[HISS] a Si vacancy with added 4 H near the interface of Si4O5N2 on Si(001), 1.0 Å into the Si from interface 1 (remark: one site in one model; the defect moves or rebonds away from this site; not checked against measurements): total binding energy with respect to 4 isolated H atoms (positive = stable), with the charge state held at +1 = 10.77 eV
[HSE06 on r²SCAN+rVV10 geometries] zinc blende Al0.67Sc0.33N with Zn on 2.08% of the cation sites and O on 2.08% of the anion sites, stress-free, one quasi-random Al31Sc16ZnN47O cell (remark: this method missed its lab check): computed Eg (counting any defect levels) = 3.9 eV
[r²SCAN-D4//ωB97X-D3(BJ)] prereaction complex for the ligand exchange WO(CH3)2F2(g) + Al(CH3)3(g) → WO(CH3)3F(g) + Al(CH3)2F(g), singlet spin state (remark: not checked against measurements): 298 K enthalpy referenced to the isolated reactants = -60.8 kJ/mol
[HSEsol] wurtzite AlN in P63mc, Y-Sc pair (Y_Al–Sc_Al), energetically preferred configuration in each charge state (remark: the pair may not be bound; not checked against measurements): min eig(Pij), elastic dipole tensor, q = +1, EF − E_VBM = 0 (positive for expansion) = 22.4 eV, intermediate principal value of the force dipole tensor (elastic dipole, positive for dilation of the crystal) in the +1 charge state, EF at the valence band top = 24.9 eV, largest elastic dipole eigenvalue at charge +1, Fermi energy at the valence-band maximum (positive if the lattice expands) = 27.3 eV
[RPBE] Cu migration along the N-terminated Al(111)/TiN(111) coincidence interface, near-coincidence 13:12 cell, rotated through 16.1°, TiN layer under -1.7% and -1.7% in-plane strain (remark: the same calculation in r2SCAN missed its lab check; an idealized interface; the clean interface may be only metastable): [-101] diffusion activation energy, migration plus any defect formation = 1.05 eV, [1-21] diffusion activation energy, migration plus any defect formation = 1.05 eV, activation energy in the easiest direction minus the bulk value = -0.10 eV, Qgb,min − Q_bulk + E_seg = -0.33 eV
[r²SCAN+rVV10//rev-vdW-DF2] the reaction (CH3)2NNH2* → CH3N(CH2)NH2* + H* on Ir(111) precovered with 1.9 (EtCp) per nm², 1.61 nm² cell (remark: the same calculation in rev-vdW-DF2 missed its lab check on clean surfaces' barriers; the clean surface's cell may differ in width): transition-state energy relative to that on the clean surface, both referenced to the gas phase = 0.67 eV
[harmonic transition-state theory on rev-vdW-DF2] SiH3CH3* → CH3* + SiH3* on silicon-terminated tetragonal MoSi2(112) with 6.5 preadsorbed Br/nm², slab cell with a surface area of 1.24 nm² (remark: this method missed its lab check on clean surfaces' barriers; the layer has a lower arrangement that the search missed; the surface itself rearranges; the layer rearranges into a higher form than its reference, and a lower one may exist): log10 of the reactive sticking coefficient at 300 °C, neglecting site blocking by the layer = -23.1
[RPBE//r²SCAN+rVV10] otherwise H-saturated Si(001)(2×1), reaction H2S(g) → SH* + H* (dissociative adsorption) at neighbouring atoms of two dimers in one row (bare Si and bare Si), in-plane supercell area 2.36 nm² (remark: not checked against measurements): pre-reaction adsorption energy, negative when bound = 0.04 eV, ΔE_rxn from the separated reactants to the product = -2.42 eV